First-principles data

GaN (gallium nitride), W<sub>i</sub>, charge +3, spin 1/2, about Cs symmetry, nucleus: Ga with 4 N at 1.91 to 2.02 Å, 2.91 Å from the atom with the most spin
functional: r2SCAN on HSE06 geometries
e²qQ/h for ⁶⁹Ga: 24.9 MHz
N↑ − N↓ in the atom's Voronoi cell: 0.006 electrons